r²SCAN+U gives Mg2FeNb2O8 (space group C2/c) a bulk over shear modulus of 2.30, a longitudinal sound speed of 6.89 km/s, a transverse sound speed of 3.62 km/s, a mean sound speed of 4.04 km/s, a Debye temperature of 538 K and a minimum lattice thermal conductivity of 1.6 W/(m K). DFT-r2SCAN gives CaYPd8B2 (space group P6/mmm) (remark: metallic, and in good metals electrons carry most of the heat) a bulk over shear modulus of 2.65, a longitudinal sound speed of 5.02 km/s, a transverse sound speed of 2.51 km/s, a mean sound speed of 2.82 km/s, a Debye temperature of 334 K and a minimum lattice thermal conductivity of 0.89 W/(m K). DFT-r2SCAN predicts that Pt4PdSb2 (space group No. 123) (remark: metallic, and in good metals electrons carry most of the heat) has a bulk over shear modulus of 3.97, a longitudinal sound speed of 3.99 km/s, a transverse sound speed of 1.73 km/s, a mean sound speed of 1.96 km/s, a Debye temperature of 223 K and a minimum lattice thermal conductivity of 0.61 W/(m K). DFT-r2SCAN gives Co6ZrSi4 (space group No. 187) (remark: metallic, and in good metals electrons carry most of the heat) a bulk over shear modulus of 1.79, a longitudinal sound speed of 7.16 km/s, a transverse sound speed of 4.05 km/s, a mean sound speed of 4.51 km/s, a Debye temperature of 590 K and a minimum lattice thermal conductivity of 1.6 W/(m K). r²SCAN+rVV10 predicts that C8H6FNO (space group P21) has a bulk over shear modulus of 2.86, a longitudinal sound speed of 3.63 km/s, a transverse sound speed of 1.77 km/s, a mean sound speed of 1.99 km/s, a Debye temperature of 279 K and a minimum lattice thermal conductivity of 0.88 W/(m K). DFT-r2SCAN predicts that ordered Mn3Ge0.5Si0.5 (space group No. 123) (remark: metallic, and in good metals electrons carry most of the heat) has a bulk over shear modulus of 1.50, a longitudinal sound speed of 6.05 km/s, a transverse sound speed of 3.60 km/s, a mean sound speed of 3.98 km/s, a Debye temperature of 512 K and a minimum lattice thermal conductivity of 1.4 W/(m K). DFT-r2SCAN gives ScCsH2As2O8 (space group No. 2) a bulk over shear modulus of 1.97, a longitudinal sound speed of 4.44 km/s, a transverse sound speed of 2.44 km/s, a mean sound speed of 2.72 km/s, a Debye temperature of 335 K and a minimum lattice thermal conductivity of 0.89 W/(m K). r²SCAN+U predicts that Mn7CaO12 (space group No. 204) (remark: metallic, and in good metals electrons carry most of the heat) has a bulk over shear modulus of 2.50, a longitudinal sound speed of 7.74 km/s, a transverse sound speed of 3.96 km/s, a mean sound speed of 4.43 km/s, a Debye temperature of 611 K and a minimum lattice thermal conductivity of 1.9 W/(m K). DFT-r2SCAN predicts that SnIn2Sr8 (space group No. 12) (remark: metallic, and in good metals electrons carry most of the heat) has a bulk over shear modulus of 1.56, a longitudinal sound speed of 3.11 km/s, a transverse sound speed of 1.83 km/s, a mean sound speed of 2.03 km/s, a Debye temperature of 175 K and a minimum lattice thermal conductivity of 0.32 W/(m K). r²SCAN+rVV10 gives VCN2F (space group No. 63) a bulk over shear modulus of 1.46, a longitudinal sound speed of 5.20 km/s, a transverse sound speed of 3.11 km/s, a mean sound speed of 3.44 km/s, a Debye temperature of 466 K and a minimum lattice thermal conductivity of 1.3 W/(m K). r²SCAN+rVV10 gives C11H12O6 (space group P-1) a bulk over shear modulus of 2.11, a longitudinal sound speed of 3.77 km/s, a transverse sound speed of 2.03 km/s, a mean sound speed of 2.27 km/s, a Debye temperature of 328 K and a minimum lattice thermal conductivity of 1.0 W/(m K). DFT-r2SCAN gives GaY4Si3 (space group No. 25) (remark: metallic, and in good metals electrons carry most of the heat) a bulk over shear modulus of 1.35, a longitudinal sound speed of 6.04 km/s, a transverse sound speed of 3.69 km/s, a mean sound speed of 4.07 km/s, a Debye temperature of 431 K and a minimum lattice thermal conductivity of 0.94 W/(m K). DFT-r2SCAN predicts that Ru3MoSi2 (space group No. 123) (remark: metallic, and in good metals electrons carry most of the heat) has a bulk over shear modulus of 2.09, a longitudinal sound speed of 7.03 km/s, a transverse sound speed of 3.80 km/s, a mean sound speed of 4.24 km/s, a Debye temperature of 536 K and a minimum lattice thermal conductivity of 1.5 W/(m K). DFT-r2SCAN predicts that ZnNi3Ca2As4 (space group No. 115) (remark: metallic, and in good metals electrons carry most of the heat) has a bulk over shear modulus of 2.57, a longitudinal sound speed of 4.93 km/s, a transverse sound speed of 2.49 km/s, a mean sound speed of 2.80 km/s, a Debye temperature of 325 K and a minimum lattice thermal conductivity of 0.84 W/(m K). DFT-r2SCAN gives Mg3Ag2Zn7 (space group R-3m) (remark: metallic, and in good metals electrons carry most of the heat) a bulk over shear modulus of 1.80, a longitudinal sound speed of 4.76 km/s, a transverse sound speed of 2.69 km/s, a mean sound speed of 2.99 km/s, a Debye temperature of 350 K and a minimum lattice thermal conductivity of 0.87 W/(m K). DFT-r2SCAN gives SnNi4Ca2Si (space group No. 164) (remark: metallic, and in good metals electrons carry most of the heat) a bulk over shear modulus of 2.06, a longitudinal sound speed of 4.88 km/s, a transverse sound speed of 2.65 km/s, a mean sound speed of 2.96 km/s, a Debye temperature of 334 K and a minimum lattice thermal conductivity of 0.82 W/(m K).